HfPdIn (No. 190) was studied in r2SCAN meta-GGA, where its distance between the nearest palladium and indium atoms equals 2.69 Å and its distance between the nearest hafnium and palladium atoms equals 2.84 Å. Within r2SCAN meta-GGA, YMg2Rh (No. 63) is found to have a distance between the nearest magnesium and rhodium atoms of 2.73 Å and a distance between the nearest yttrium and rhodium atoms of 2.88 Å. Within r2SCAN meta-GGA, Y2AgSi3 (Imm2) is found to have a Si–Si nearest-neighbor distance of 2.30 Å, a distance between the nearest silver and silicon atoms of 2.40 Å and a distance between the nearest yttrium and silicon atoms of 3.07 Å. ordered Pd3Ga0.5Al0.5 (No. 65) was studied in r2SCAN meta-GGA, where its distance between the nearest palladium and aluminum atoms equals 2.51 Å and its distance between the nearest palladium and gallium atoms equals 2.51 Å. Within r2SCAN meta-GGA, Sc3Pt3Al2 (P63/mcm) is found to have an Al–Al nearest-neighbor distance of 2.67 Å and a distance between the nearest scandium and platinum atoms of 2.67 Å. Within r2SCAN meta-GGA, Mg3Ni2PtIn3 (No. 189) is found to have a distance between the nearest magnesium and platinum atoms of 2.63 Å, a distance between the nearest magnesium and nickel atoms of 2.73 Å and a distance between the nearest nickel and indium atoms of 2.82 Å. La3Pd7Ga2 (No. 139) was studied in r2SCAN meta-GGA, where its distance between the nearest palladium and gallium atoms equals 2.48 Å and its distance between the nearest lanthanum and palladium atoms equals 2.94 Å. Cs2AgCl7 (No. 139) was studied in r2SCAN+rVV10, where its Cl–Cl nearest-neighbor distance equals 2.29 Å, its distance between the nearest silver and chlorine atoms equals 2.33 Å and its distance between the nearest cesium and chlorine atoms equals 3.75 Å. Within r2SCAN meta-GGA, PbSn(PO4)2 (No. 14) is found to have a distance between the nearest phosphorus and oxygen atoms of 1.50 Å, a distance between the nearest tin and oxygen atoms of 2.02 Å and a distance between the nearest lead and oxygen atoms of 2.29 Å. Within r2SCAN meta-GGA, V2Mn21C6 (No. 1) is found to have a distance between the nearest manganese and carbon atoms of 2.04 Å, a Mn–Mn nearest-neighbor distance of 2.38 Å and a distance between the nearest vanadium and manganese atoms of 2.45 Å. CsGaBP2O8(OH) (P21/c) was studied in r2SCAN meta-GGA, where its distance between the nearest hydrogen and oxygen atoms equals 0.96 Å, its distance between the nearest boron and oxygen atoms equals 1.46 Å, its distance between the nearest phosphorus and oxygen atoms equals 1.51 Å, its distance between the nearest gallium and oxygen atoms equals 1.91 Å and its distance between the nearest cesium and oxygen atoms equals 3.08 Å. Within r2SCAN meta-GGA, Sc2MgS (No. 160) is found to have a distance between the nearest scandium and sulfur atoms of 2.52 Å and a distance between the nearest scandium and magnesium atoms of 3.26 Å.